Relaxed structures from a DFT study of interstitial Zn at the Ga core of the 30° Shockley partial in GaSb (F-43m)

They can include metastable forms and reference structures, such as a clean host or a free molecule. Learned potentials proposed many of the starting structures, and made any amorphous part.

The defect in the dipole's cell (Ga288Sb288Zn), relaxed in r2SCAN:
577
Lattice="23.1983 -21.2788 1.0439 21.9976 21.2788 -0.9209 0 0 17.3492" pbc="T T T"
Sb 13.516 10.18 -0.388
Ga 31.075 11.061 -0.314
Sb 18.604 6.636 -0.197
Sb 26.127 6.621 -0.165
Ga 21.114 7.51 -0.163
Ga 28.622 7.502 -0.223
Sb 21.085 10.165 -0.175
Sb 28.591 10.153 -0.227
Ga 23.592 11.045 -0.17
Ga 16.042 11.056 -0.249
Sb 16.069 13.72 -0.22
Ga 26.092 14.586 -0.163
Sb 23.705 3.081 -0.079
Ga 18.67 3.983 -0.126
Ga 26.197 3.969 -0.107
Sb 23.592 13.701 -0.131
Ga 18.594 14.595 -0.14
Sb 18.658 17.25 -0.054
Sb 26.12 17.241 -0.083
Ga 21.179 18.152 -0.023
Ga 16.46 0.448 0.059
Ga 23.827 0.429 0.05
Sb 14.018 -0.484 0.151
Ga 14.036 -3.147 0.306
Ga 29.062 -3.104 0.267
Sb 31.691 -7.505 0.435
Sb 34.231 -3.882 0.438
Ga 11.609 -6.83 0.502
Ga 34.21 -6.569 0.534
Sb 11.627 -4.217 0.51
Sb 9.079 -7.586 0.641
Ga 6.607 -3.133 0.774
Ga 36.778 -3.048 0.941
Sb 6.651 -0.455 0.935
Ga 4.215 0.477 1.048
Sb 44.603 -0.462 1.189
Ga 42.123 0.427 1.219
Sb 4.565 3.119 1.307
Ga 7.12 3.987 1.376
Sb 36.986 -0.423 1.477
Sb 7.178 6.648 1.479
Ga 37.332 4.057 1.596
Sb 37.35 6.693 1.665
Ga 9.714 7.499 1.692
Sb 12.359 3.043 1.832
Sb 34.852 3.174 1.804
Ga 32.357 7.564 1.8
Sb 32.341 10.203 1.828
Ga 12.255 11.097 1.754
Ga 14.865 3.975 1.949
Sb 14.81 6.635 1.863
Sb 29.884 6.632 1.935
Sb 17.31 10.175 1.934
Sb 10.367 -0.676 2.006
Ga 29.941 3.977 2.004
Sb 22.372 6.623 2.015
Ga 17.328 7.517 1.956
Ga 24.873 7.503 2.005
Sb 24.841 10.156 1.994
Ga 27.339 11.035 1.951
Ga 19.827 11.05 1.991
Sb 19.841 13.707 2.031
Sb 27.331 13.686 1.986
Ga 22.351 14.593 2.049
Sb 32.54 -0.437 2.132
Sb 19.94 3.089 2.067
Sb 27.458 3.086 2.065
Ga 22.441 3.97 2.077
Sb 22.403 17.249 2.137
Ga 24.909 18.148 2.115
Sb 25.126 -0.459 2.211
Ga 20.094 0.441 2.241
Ga 27.615 0.433 2.172
Ga 22.756 -17.273 2.348
Sb 17.608 -0.452 2.288
Ga 12.735 0.436 2.264
Sb 20.257 -18.18 2.375
Sb 22.83 -14.617 2.43
Ga 25.34 -13.73 2.442
Ga 22.828 -6.644 2.441
Sb 22.767 -3.99 2.371
Ga 17.753 -3.105 2.396
Ga 25.269 -3.11 2.375
Ga 17.847 -13.712 2.495
Sb 17.852 -11.062 2.523
Sb 25.366 -11.071 2.473
Ga 20.349 -10.18 2.474
Ga 27.881 -10.191 2.52
Sb 20.327 -7.527 2.457
Sb 27.875 -7.531 2.494
Ga 15.314 -6.664 2.537
Sb 15.272 -4.01 2.483
Sb 30.351 -3.983 2.479
Ga 32.861 -3.059 2.53
Ga 30.391 -6.643 2.576
Ga 10.336 -3.265 2.616
Sb 32.94 -11.099 2.686
Ga 12.85 -10.222 2.663
Sb 12.834 -7.581 2.695
Sb 35.479 -7.502 2.74
Ga 34.853 0.651 2.747
Ga 7.825 -6.716 2.826
Sb 7.841 -4.073 2.888
Ga 38.016 -6.661 2.988
Ga 8.111 0.45 2.995
Sb 38.072 -4.002 3.078
Ga 40.619 -3.127 3.171
Sb 3.056 -0.463 3.222
Ga 0.585 0.451 3.288
Sb 40.905 -0.473 3.399
Sb 8.431 3.066 3.531
Ga 38.444 0.399 3.573
Sb 38.534 3.091 3.73
Ga 36.111 7.559 3.848
Ga 10.997 3.883 3.924
Sb 10.993 6.573 3.894
Ga 33.625 4.142 3.97
Sb 33.595 6.756 3.967
Ga 13.514 7.499 4.005
Sb 13.517 10.178 3.951
Ga 31.091 11.056 4.019
Sb 18.597 6.629 4.142
Ga 28.631 7.515 4.109
Sb 28.597 10.165 4.108
Ga 16.041 11.055 4.093
Sb 16.063 13.719 4.128
Sb 16.149 3.089 4.161
Sb 31.202 3.084 4.154
Ga 18.664 3.973 4.215
Ga 26.199 3.969 4.228
Sb 26.138 6.623 4.169
Ga 21.109 7.507 4.177
Sb 21.086 10.163 4.161
Ga 23.593 11.047 4.167
Sb 23.603 13.704 4.204
Ga 18.586 14.594 4.203
Ga 26.107 14.592 4.173
Ga 31.274 0.404 4.302
Sb 23.709 3.084 4.255
Sb 18.642 17.252 4.3
Sb 26.157 17.251 4.251
Ga 21.162 18.148 4.322
Sb 21.389 -0.454 4.396
Sb 28.803 -0.461 4.39
Ga 16.293 0.444 4.428
Ga 23.873 0.434 4.371
Sb 23.996 -18.164 4.51
Ga 26.517 -17.264 4.527
Ga 21.506 -3.106 4.529
Sb 13.792 -0.478 4.545
Ga 19.025 -17.282 4.567
Sb 19.082 -14.622 4.643
Sb 26.593 -14.608 4.615
Ga 21.581 -13.73 4.607
Sb 21.597 -11.072 4.64
Ga 24.103 -10.188 4.638
Sb 24.086 -7.532 4.619
Ga 26.596 -6.655 4.647
Ga 19.074 -6.648 4.627
Sb 19.016 -3.995 4.562
Sb 26.539 -4 4.567
Ga 14.009 -3.127 4.647
Ga 29.045 -3.106 4.609
Ga 29.117 -13.728 4.681
Sb 29.155 -11.063 4.703
Ga 16.604 -10.185 4.702
Sb 16.581 -7.536 4.692
Sb 14.117 -11.088 4.798
Ga 31.681 -10.181 4.826
Sb 31.697 -7.504 4.77
Ga 11.547 -6.653 4.849
Sb 34.248 -3.88 4.768
Ga 34.219 -6.567 4.869
Sb 11.523 -3.983 4.863
Sb 9.071 -7.576 4.978
Ga 6.668 -3.146 5.105
Ga 36.821 -3.085 5.248
Sb 6.918 -0.48 5.213
Ga 34.891 0.694 5.248
Ga 4.417 0.45 5.341
Sb 44.522 -0.463 5.557
Ga 42.046 0.442 5.634
Sb 4.592 3.108 5.634
Sb 37.181 -0.468 5.732
Ga 7.134 3.978 5.695
Sb 7.189 6.643 5.804
Ga 37.351 4.06 5.919
Sb 37.364 6.696 5.994
Ga 9.721 7.497 6.023
Sb 34.876 3.207 6.073
Ga 12.255 11.097 6.091
Sb 12.32 3.025 6.188
Sb 14.797 6.618 6.206
Ga 32.353 7.569 6.166
Sb 32.339 10.206 6.178
Ga 14.845 3.951 6.294
Ga 29.933 3.983 6.301
Sb 22.375 6.622 6.35
Sb 29.878 6.637 6.272
Ga 17.32 7.504 6.296
Ga 24.876 7.501 6.337
Sb 17.308 10.165 6.271
Sb 24.84 10.153 6.331
Ga 19.826 11.044 6.327
Ga 27.338 11.03 6.289
Sb 27.326 13.679 6.33
Sb 32.724 -0.39 6.416
Sb 19.945 3.09 6.402
Sb 27.451 3.085 6.403
Ga 22.445 3.969 6.413
Sb 19.845 13.703 6.365
Ga 22.355 14.592 6.382
Ga 24.918 18.154 6.439
Ga 20.122 0.441 6.539
Ga 27.563 0.432 6.544
Sb 22.412 17.249 6.466
Sb 17.642 -0.457 6.56
Sb 25.088 -0.462 6.574
Sb 20.248 -18.17 6.726
Ga 22.755 -17.27 6.693
Sb 22.762 -3.993 6.714
Ga 17.755 -3.109 6.72
Ga 25.262 -3.113 6.715
Sb 22.825 -14.613 6.77
Ga 17.857 -13.71 6.827
Ga 25.335 -13.721 6.782
Sb 25.367 -11.063 6.811
Ga 20.351 -10.18 6.814
Sb 20.324 -7.527 6.801
Sb 27.884 -7.522 6.83
Ga 22.825 -6.647 6.782
Sb 15.275 -4.014 6.803
Sb 30.371 -3.963 6.808
Ga 12.569 0.42 6.764
Sb 17.854 -11.061 6.862
Ga 27.884 -10.183 6.86
Ga 15.32 -6.667 6.862
Ga 30.403 -6.629 6.909
Ga 32.887 -3.026 6.852
Sb 32.942 -11.101 7.022
Ga 12.848 -10.224 6.963
Sb 12.837 -7.585 6.96
Sb 35.473 -7.503 7.081
Ga 10.307 -3.26 7.142
Ga 7.819 -6.727 7.172
Ga 38.005 -6.656 7.337
Sb 7.818 -4.088 7.262
Sb 38.049 -3.993 7.439
Ga 40.593 -3.12 7.523
Sb 3.107 -0.454 7.485
Ga 7.94 0.477 7.5
Ga 0.629 0.452 7.572
Sb 10.292 -0.669 7.754
Sb 40.786 -0.457 7.799
Sb 8.392 3.089 7.888
Ga 38.306 0.476 7.957
Sb 38.517 3.136 8.085
Sb 10.983 6.58 8.236
Ga 36.11 7.565 8.181
Ga 10.975 3.895 8.273
Ga 33.63 4.03 8.275
Sb 33.619 6.679 8.297
Ga 13.508 7.501 8.344
Sb 13.516 10.179 8.288
Ga 28.622 7.502 8.449
Sb 28.591 10.153 8.447
Ga 16.042 11.052 8.429
Ga 31.075 11.06 8.357
Ga 31.374 0.472 8.543
Sb 16.168 3.086 8.497
Sb 31.172 3.118 8.478
Ga 18.671 3.982 8.55
Sb 18.604 6.635 8.479
Sb 26.128 6.62 8.509
Ga 21.115 7.509 8.512
Sb 21.086 10.163 8.499
Ga 23.593 11.044 8.504
Sb 16.07 13.716 8.461
Sb 23.594 13.7 8.544
Ga 18.593 14.594 8.535
Ga 26.093 14.585 8.512
Sb 23.705 3.081 8.596
Ga 26.197 3.968 8.566
Sb 26.121 17.24 8.592
Sb 18.656 17.252 8.628
Sb 21.337 -0.454 8.748
Sb 28.889 -0.451 8.686
Ga 16.461 0.448 8.734
Ga 23.826 0.428 8.726
Ga 21.18 18.151 8.653
Sb 24.008 -18.165 8.842
Sb 14.019 -0.484 8.826
Ga 19.023 -17.272 8.919
Ga 26.529 -17.267 8.854
Sb 26.598 -14.61 8.943
Ga 21.58 -13.728 8.949
Sb 19.001 -3.991 8.902
Sb 26.548 -3.991 8.901
Ga 21.494 -3.105 8.869
Ga 29.057 -3.101 8.936
Sb 19.079 -14.615 8.986
Ga 29.124 -13.739 9.012
Sb 21.601 -11.07 8.978
Sb 29.155 -11.072 9.038
Ga 16.594 -10.188 9.04
Ga 24.106 -10.185 8.977
Sb 16.566 -7.536 9.032
Sb 24.093 -7.529 8.956
Ga 19.06 -6.646 8.967
Ga 26.603 -6.648 8.982
Ga 14.036 -3.146 8.98
Sb 14.095 -11.065 9.133
Sb 31.69 -7.507 9.108
Sb 34.226 -3.885 9.107
Ga 31.679 -10.185 9.162
Ga 11.609 -6.828 9.177
Ga 34.21 -6.571 9.21
Sb 11.627 -4.216 9.185
Sb 9.079 -7.587 9.314
Ga 6.609 -3.133 9.449
Ga 36.776 -3.055 9.604
Sb 6.653 -0.455 9.61
Ga 4.218 0.478 9.723
Sb 44.593 -0.461 9.866
Ga 42.113 0.439 9.94
Sb 4.565 3.119 9.983
Sb 36.965 -0.41 10.081
Ga 7.12 3.987 10.051
Sb 7.178 6.648 10.155
Ga 37.33 4.054 10.296
Sb 37.355 6.692 10.331
Ga 9.714 7.498 10.367
Ga 12.254 11.095 10.429
Sb 12.359 3.043 10.506
Sb 34.834 3.235 10.462
Sb 14.81 6.635 10.538
Ga 32.357 7.567 10.47
Sb 32.34 10.205 10.501
Ga 14.865 3.975 10.624
Sb 29.884 6.635 10.609
Ga 17.328 7.516 10.632
Sb 17.311 10.175 10.611
Ga 27.34 11.034 10.625
Sb 10.368 -0.676 10.681
Sb 19.941 3.089 10.742
Sb 27.457 3.085 10.738
Ga 29.938 3.981 10.669
Sb 22.373 6.622 10.69
Ga 24.874 7.502 10.679
Sb 24.842 10.155 10.669
Ga 19.827 11.05 10.665
Sb 19.842 13.706 10.705
Sb 27.332 13.685 10.66
Ga 22.352 14.593 10.723
Sb 32.505 -0.452 10.778
Ga 27.616 0.432 10.845
Ga 22.442 3.969 10.752
Sb 22.403 17.249 10.813
Ga 24.909 18.148 10.789
Sb 25.126 -0.459 10.888
Ga 12.736 0.436 10.938
Ga 20.095 0.441 10.917
Ga 22.764 -17.272 11.028
Sb 22.767 -3.991 11.046
Ga 25.269 -3.11 11.05
Sb 17.609 -0.452 10.964
Sb 20.26 -18.173 11.063
Sb 22.83 -14.616 11.107
Ga 25.341 -13.73 11.118
Sb 25.366 -11.071 11.148
Ga 20.35 -10.18 11.149
Sb 20.327 -7.527 11.132
Ga 22.828 -6.645 11.116
Sb 30.344 -3.985 11.149
Ga 17.753 -3.105 11.071
Ga 17.851 -13.713 11.172
Sb 17.852 -11.063 11.197
Ga 27.881 -10.192 11.195
Sb 27.873 -7.532 11.168
Ga 15.314 -6.663 11.212
Ga 30.389 -6.646 11.249
Sb 15.272 -4.009 11.158
Ga 32.855 -3.07 11.201
Ga 34.805 0.704 11.181
Ga 12.849 -10.22 11.336
Ga 10.337 -3.265 11.291
Sb 32.94 -11.1 11.361
Sb 12.834 -7.579 11.369
Sb 35.476 -7.504 11.416
Ga 7.826 -6.717 11.5
Sb 7.842 -4.074 11.562
Ga 38.009 -6.654 11.663
Ga 8.112 0.451 11.67
Sb 38.06 -3.993 11.755
Ga 40.61 -3.125 11.85
Sb 3.056 -0.463 11.895
Ga 0.585 0.451 11.964
Sb 40.872 -0.47 12.098
Ga 38.394 0.392 12.215
Sb 8.431 3.066 12.206
Sb 38.529 3.086 12.421
Ga 36.115 7.56 12.52
Ga 10.997 3.883 12.598
Ga 33.61 4.167 12.616
Sb 10.994 6.574 12.569
Sb 33.593 6.776 12.649
Sb 13.516 10.179 12.626
Ga 13.514 7.5 12.68
Ga 31.091 11.056 12.694
Sb 16.15 3.089 12.836
Sb 31.199 3.096 12.825
Sb 18.597 6.628 12.817
Sb 26.138 6.623 12.845
Ga 28.631 7.515 12.784
Sb 21.086 10.163 12.836
Sb 28.597 10.166 12.784
Ga 23.593 11.047 12.842
Ga 16.038 11.062 12.767
Sb 16.059 13.728 12.803
Ga 26.107 14.592 12.847
Sb 23.711 3.084 12.931
Ga 18.664 3.973 12.89
Ga 26.201 3.969 12.902
Ga 21.109 7.507 12.851
Sb 23.604 13.704 12.879
Ga 18.585 14.593 12.875
Sb 26.157 17.251 12.926
Ga 23.876 0.434 13.048
Ga 31.281 0.42 12.956
Sb 18.64 17.248 12.974
Ga 21.158 18.149 12.994
Sb 21.391 -0.453 13.072
Sb 28.812 -0.459 13.067
Ga 16.293 0.444 13.103
Sb 23.996 -18.164 13.191
Ga 26.517 -17.265 13.204
Sb 19.017 -3.995 13.237
Sb 26.541 -3.998 13.242
Ga 21.508 -3.105 13.205
Sb 13.792 -0.478 13.22
Ga 19.02 -17.284 13.255
Sb 19.08 -14.623 13.323
Sb 26.592 -14.608 13.29
Ga 21.579 -13.73 13.285
Sb 21.597 -11.072 13.315
Ga 24.103 -10.187 13.313
Sb 24.087 -7.531 13.294
Ga 26.597 -6.654 13.322
Ga 19.075 -6.647 13.302
Ga 14.01 -3.127 13.321
Ga 29.048 -3.105 13.283
Ga 29.116 -13.729 13.356
Sb 29.153 -11.065 13.378
Ga 16.605 -10.184 13.376
Sb 16.582 -7.535 13.365
Sb 31.692 -7.507 13.444
Sb 34.235 -3.89 13.439
Sb 14.118 -11.086 13.469
Ga 31.678 -10.184 13.501
Ga 11.547 -6.653 13.524
Ga 34.212 -6.574 13.544
Sb 11.523 -3.983 13.538
Sb 9.072 -7.576 13.653
Ga 34.906 0.706 13.672
Ga 6.668 -3.147 13.779
Ga 36.792 -3.062 13.915
Sb 6.918 -0.48 13.887
Ga 4.418 0.449 14.014
Sb 44.517 -0.462 14.225
Ga 42.039 0.432 14.333
Sb 4.593 3.107 14.308
Sb 37.16 -0.464 14.418
Ga 7.135 3.978 14.37
Sb 7.189 6.643 14.479
Ga 37.367 4.064 14.624
Sb 34.875 3.214 14.727
Sb 37.361 6.699 14.666
Ga 9.721 7.498 14.698
Ga 32.35 7.575 14.849
Ga 12.255 11.1 14.765
Sb 12.32 3.025 14.863
Sb 14.797 6.618 14.88
Sb 29.878 6.638 14.948
Sb 17.307 10.167 14.944
Sb 32.339 10.21 14.857
Ga 14.845 3.952 14.969
Ga 29.934 3.984 14.98
Sb 22.375 6.623 15.025
Ga 17.319 7.506 14.969
Ga 24.876 7.501 15.012
Sb 24.84 10.154 15.005
Ga 19.825 11.046 15.001
Ga 27.338 11.03 14.965
Sb 19.844 13.703 15.038
Sb 27.326 13.68 15.005
Sb 32.753 -0.369 15.082
Sb 19.946 3.09 15.077
Sb 27.453 3.086 15.079
Ga 22.446 3.97 15.088
Ga 22.354 14.593 15.055
Sb 22.41 17.25 15.138
Ga 24.917 18.154 15.112
Sb 17.642 -0.457 15.234
Ga 20.121 0.441 15.213
Ga 27.574 0.433 15.223
Sb 25.096 -0.461 15.251
Sb 20.24 -18.175 15.414
Ga 22.745 -17.27 15.371
Sb 22.825 -14.613 15.447
Sb 22.765 -3.992 15.389
Ga 17.755 -3.109 15.395
Ga 25.265 -3.112 15.391
Ga 12.568 0.42 15.439
Ga 17.855 -13.708 15.506
Ga 25.334 -13.72 15.457
Sb 17.854 -11.059 15.537
Sb 25.368 -11.062 15.486
Ga 20.351 -10.178 15.49
Ga 27.885 -10.18 15.535
Sb 20.325 -7.526 15.475
Sb 27.887 -7.517 15.505
Ga 15.32 -6.667 15.537
Ga 22.826 -6.646 15.457
Sb 15.275 -4.014 15.477
Sb 30.378 -3.954 15.484
Ga 32.898 -3.019 15.53
Ga 12.85 -10.225 15.637
Sb 12.838 -7.585 15.634
Ga 30.407 -6.623 15.584
Sb 32.942 -11.1 15.696
Sb 35.475 -7.499 15.755
Ga 7.819 -6.727 15.847
Ga 10.306 -3.261 15.817
Sb 7.818 -4.088 15.937
Ga 38.002 -6.631 16.009
Sb 38.049 -3.969 16.107
Ga 40.605 -3.098 16.194
Sb 3.108 -0.454 16.156
Ga 0.63 0.449 16.24
Ga 7.939 0.477 16.175
Sb 10.291 -0.669 16.429
Sb 40.752 -0.451 16.465
Sb 8.392 3.089 16.562
Zn 38.312 0.467 16.665
Ga 35.213 0.864 16.715
Sb 38.504 3.098 16.771
Ga 10.975 3.895 16.948
Sb 10.983 6.581 16.91
Ga 36.118 7.569 16.859
Ga 33.631 4.036 16.974
Sb 33.626 6.686 16.976
Ga 13.508 7.502 17.018
Ga 31.388 0.473 17.239
Sb 16.168 3.086 17.171
Sb 31.174 3.118 17.157
Sb 21.338 -0.453 17.421
Sb 28.901 -0.454 17.367
Sb 24.007 -18.166 17.515
Ga 26.527 -17.268 17.527
Ga 21.495 -3.105 17.543
Ga 18.99 -17.27 17.597
Sb 26.598 -14.61 17.617
Ga 21.577 -13.726 17.624
Sb 24.094 -7.527 17.631
Ga 19.061 -6.645 17.642
Sb 19.002 -3.99 17.577
Sb 26.551 -3.99 17.577
Sb 19.078 -14.614 17.662
Ga 29.123 -13.738 17.686
Sb 21.601 -11.069 17.653
Sb 29.156 -11.071 17.713
Ga 16.595 -10.186 17.715
Ga 24.106 -10.184 17.652
Sb 16.567 -7.535 17.707
Ga 26.605 -6.647 17.657
Sb 14.097 -11.063 17.809
Ga 31.679 -10.184 17.836
